r²SCAN predicts that a sheet of Hf6Se10TeS (remark: doubtful: it includes the strain energy of another functional's geometry) has a mixing energy relative to isostructural Hf3Se5Te and Hf3Se5S sheets of -0.575 meV per atom.